one Al interstitial in carbon-doped oxide (SiCOH) with one in four bridges being CH2, total charge 0, sample mean over the set of cells; r2SCAN meta-GGA (remark: the glass is a bond-switching model); strain energy of the amorphous host at the migration saddle point: 2.96 eV